Calculated properties

Calculations on a surface Hf atom (bonded to 6 O, and to N of the adsorbate; 1.6 Å below the adsorbate-free surface's top heavy atom) beside the adsorbed product of the step O-H* + SiMe2(NMe2)2 → O-SiMe2(NMe2)* + HNMe2 on hydroxyl-covered monoclinic HfO2(-111) with OH densities of 2.3 nm⁻² (terminal) and 2.3 nm⁻² (bridging) (at a coverage of 0.76/nm²) with HSE06 ΔSCF on r²SCAN+rVV10 geometries (remark: its lab check passed, but had no case like this; its calibration, in a metal, may not carry over; the product may have lower forms; less sure for a transition metal in a compound) yield a core-level Hf 4f7/2 binding energy (from the vacuum level of the adsorbate-free surface, calibrated to one measured line) of 21.52 eV.